Computed values

monoclinic AgAuBi₂K₄ (space group C2/m), -1% biaxial strain in the (100) plane / PBE+D3(BJ) / hole conductivity effective mass (directional harmonic mean) 1.406 m_e / elastic strain energy 0.626 meV/atom / average in-plane normal stress (+ tensile, − compressive) -0.303 GPa
orthorhombic BaCaHf₂O₆ (space group Amm2) / TPSS (remark: doubtful) / hole conductivity effective mass (directional harmonic mean) 1.707 m_e
tetragonal BaCaO₈W₂ (space group I-4), at 5 GPa / SCAN (remark: doubtful) / hole conductivity effective mass (directional harmonic mean) 1.918 m_e
wurtzite MgTe, -0.5% biaxial strain in the (0001) plane / r2SCAN / hole conductivity effective mass (directional harmonic mean) 0.508 m_e / elastic strain energy 0.375 meV/atom / average in-plane normal stress (+ tensile, − compressive) -0.340 GPa
orthorhombic BaCdOS (space group Cmcm) / r2SCAN / hole conductivity effective mass (directional harmonic mean) 0.722 m_e
monoclinic GeN₄SiSn (space group Pm), -0.5% uniaxial strain along [100] / PBEsol (remark: doubtful) / hole conductivity effective mass (directional harmonic mean) 3.326 m_e
rhombohedral As₂B₅P₃ (space group R3m), +2% biaxial strain in the (0001) plane / SCAN / hole conductivity effective mass (directional harmonic mean) 0.269 m_e / elastic strain energy 12.44 meV/atom / average in-plane normal stress (+ tensile, − compressive) 7.878 GPa
In2ScAlN4 (space group I-4) / PBEsol / hole conductivity effective mass (directional harmonic mean) 3.525 m_e
CaBr2 (space group Pnnm), on the lattice of CaCl2 / r2SCAN / hole conductivity effective mass (directional harmonic mean) 0.859 m_e
Ge₂SeSn₂Te₃, ultrathin sheet, -0.8% biaxial strain in its plane / rev-vdW-DF2 (remark: doubtful: the gap is so narrow that the bands may be inverted) / hole conductivity effective mass (directional harmonic mean) 0.090 m_e
cubic AlAs, +0.8% biaxial strain in the (110) plane / r2SCAN / hole conductivity effective mass (directional harmonic mean) 0.264 m_e / elastic strain energy 1.430 meV/atom / average in-plane normal stress (+ tensile, − compressive) 1.286 GPa
monoclinic InN₂OTa (space group C2/m) / PBEsol / hole conductivity effective mass (directional harmonic mean) 0.387 m_e